palladium diselenide in P2_1/c, #14, S replacing Se, in the growth that favours it most by r2SCAN+rVV10 with HSE06 band edges -> defect formation energy at the valence band maximum (q = 0) 0.09 eV
ZnTeI in C2/m, #12 by r2SCAN+rVV10 -> shortest Zn–Te bond length 2.64 angstrom, shortest Zn–I bond length 2.65 angstrom
Al2Si4O11 in P-1 by r2SCAN+rVV10 -> exfoliation energy 14.9 meV/Å^2, energy of exfoliation 21 meV per atom, ionisation energy I of the free-standing layer 7.27 eV, electron affinity (EA) of a single layer 2.20 eV, monolayer thickness excluding van der Waals radii 6.79 angstrom
Li4TeO5(-111) surface in P-1, #2, Li termination above Li and O, from the bulk band edges by HSE06 -> EA 2.25 eV
ordered AlAs0.5P0.5 in P-4m2, #115, Si replacing Al by HSE06 -> (0/+) charge transition level above the VBM 1.88 eV, (0/+) charge transition level below the CBM 0.04 eV
Ge3TeSe2 in Cmc21 by HSE06 -> calculated Eg (monolayer) 1.99 eV
Nb5Ge3 in I4/mcm, (101) surface, ending in half a plane of Ge over Nb by r2SCAN -> Δz of surface Ge (positive away from the slab center) -0.21 angstrom
tantalum silicide Ta3Si2 in P4/mbm, #127, (201) surface, Si termination above Ta by r2SCAN -> mean tensile surface stress (τ11 + τ22)/2 2.4 N/m
rock salt lead(II) telluride, Sb replacing Te by HSE06 -> (-/0) charge transition level above the VBM 0.00 eV, (-/0) charge transition level below the CBM 1.15 eV
barium strontium titanium oxide BaSr3Ti4O12 in P4/mmm, #123, (100) surface, Ti4O8 termination above BaSr3O4, from the bulk band edges by HSE06 -> ionization energy 7.34 eV
manganese(II) tungstate(110) surface in P2/c, #13, O termination above O, from the bulk band edges by HSE06 -> EA 4.61 eV
BaPr2ZnO5 in I4/mcm, (102) surface, ending in Pr over O, from the bulk band edges by r2SCAN (remark: 4f levels left out) -> EA 0.78 eV
magnesium germanium diphosphide(001) surface in I-42d, #122, a half layer of P termination above MgGe, from the bulk band edges by r2SCAN -> ionization energy 5.63 eV
C13H8AgF3N2O3S2 in P-1, #2, F vacancy defect, site 2i at 0.33 0.92 0.91, in equilibrium with the phases into which the crystal would decompose by r2SCAN+rVV10 with HSE06 band edges -> defect formation energy E^f for a mid-gap Fermi level 1.40 eV
zinc blende gallium(III) phosphide in F-43m, #216, Si–O complex (Si_Ga–O_P) by HSE06 -> pairing energy for Fermi energy at the valence band edge (isolated defects minus complex) -0.03 eV, pairing energy for Fermi energy at mid-gap (isolated defects minus complex) 0.38 eV, pairing energy for neutral pair from neutral constituents (isolated defects minus complex) 1.76 eV
chalcopyrite ZGP, interstitial Ge by r2SCAN with HSE06 band edges -> (0/2+) charge transition level above the VBM 0.83 eV, (0/2+) charge transition level below the CBM 1.06 eV, (-/0) charge transition level above the VBM 1.60 eV, (-/0) charge transition level below the CBM 0.29 eV, (2-/-) charge transition level above the VBM 1.62 eV, (2-/-) charge transition level below the CBM 0.26 eV